Calculated properties

At the GFN1-xTB (tight binding) level, CGe₇ in Pmm2, no. 25 shows a D(E) averaged from about 0.2 eV below to about 0.2 eV above EF of 0.059 states/eV per atom.
At the MS-PBEl level, PdO₂F in C222₁, no. 20 shows a D(E) averaged from about 0.2 eV below to about 0.2 eV above EF of 0.488 states/eV per atom.
According to r2SCAN+SOC, ZrSi₃CGe₃ in R3m, no. 160 has a D(E) averaged from about 0.2 eV below to about 0.2 eV above EF of 0.068 states/eV per atom.
According to DFT-PBEsol, HfV₂C in Cmmm, no. 65 (on the lattice of HfTi2C) has a D(E) averaged from about 0.2 eV below to about 0.2 eV above EF of 1.126 states/eV per atom, a ⟨vF⟩ of 1.923 10⁵ m/s, a spin polarization near EF of 4.80 %, a largest single-site spin moment (m_max) of 0.044 μB, a Drude plasma energy ħω_p averaged over directions of 3.230 eV and a product of resistivity and electron mean free path, averaged over directions of 11.80 10⁻¹⁶ Ω m².
According to r2SCAN+D3(BJ)-ATM, LaCu2Al in P63/mmc has a D(E) averaged from about 0.2 eV below to about 0.2 eV above EF of 0.770 states/eV per atom.
At the WC level, ordered Hf₀.₅Zr₀.₅C in Pmmn, no. 59 shows a D(E) averaged from about 0.2 eV below to about 0.2 eV above EF of 0.146 states/eV per atom.
At the DFT-PBEsol level, WRh in P4/nmm, no. 129 (on the lattice of WAg) shows a D(E) averaged from about 0.2 eV below to about 0.2 eV above EF of 1.010 states/eV per atom.
At the PBEsol+SOC level, YMn₂Hg in R3m, no. 160 (remark: doubtful: a missing or small moment may come from starting with too little spin, or none) shows a D(E) averaged from about 0.2 eV below to about 0.2 eV above EF of 1.108 states/eV per atom and a largest single-site spin moment (m_max) of 0.005 μB.
According to vdW-DF2, LaCuSi in I4̄m2, no. 119 has a D(E) averaged from about 0.2 eV below to about 0.2 eV above EF of 0.740 states/eV per atom.
At the DFT-HSE06 level, InAsO₂ in R3̄m, no. 166 shows a D(E) averaged from about 0.2 eV below to about 0.2 eV above EF of 0.120 states/eV per atom, a Hill shear modulus of 58.71 GPa, a VRH-averaged elastic modulus E of 154.6 GPa, an elastic stiffness constant C11 of 206.8 GPa, an elastic stiffness constant C12 of 89.59 GPa and an elastic stiffness constant C13 of 87.53 GPa.
At the DFT (LDA) level, InGaBSb3 in Cm shows a D(E) averaged from about 0.2 eV below to about 0.2 eV above EF of 0.044 states/eV per atom.
According to DFT-HSE06, HfAl₂Mn₃ in P4/mmm, no. 123 has a D(E) averaged from about 0.2 eV below to about 0.2 eV above EF of 0.398 states/eV per atom, a spin polarization near EF of -37.47 % and a largest single-site spin moment (m_max) of 4.139 μB.
At the r2SCAN+rVV10 level, Al₂RuCu in Fm3̄m, no. 225 (on the lattice of Ti2RuCu) shows a D(E) averaged from about 0.2 eV below to about 0.2 eV above EF of 0.415 states/eV per atom, a ⟨vF⟩ of 6.818 10⁵ m/s, a Drude plasma energy ħω_p averaged over directions of 6.213 eV and a product of resistivity and electron mean free path, averaged over directions of 9.493 10⁻¹⁶ Ω m².
According to HISS, Ba2AgCu in R3m (-2% biaxial strain in the (11-20) plane) has a D(E) averaged from about 0.2 eV below to about 0.2 eV above EF of 0.601 states/eV per atom, a ⟨vF⟩ of 4.399 10⁵ m/s, an energy relative to the unstrained structure of 2.968 meV atom⁻¹ and an average of the two in-plane principal stresses (tension taken as positive) of -0.609 GPa.
According to DFT (LDA), TaRhNi₄ in F4̄3m, no. 216 (-1.5% biaxial strain in the (001) plane) has a D(E) averaged from about 0.2 eV below to about 0.2 eV above EF of 1.125 states/eV per atom.
According to DFT-r2SCAN, YPtAs in P6₃mc, no. 186 has a D(E) averaged from about 0.2 eV below to about 0.2 eV above EF of 0.297 states/eV per atom.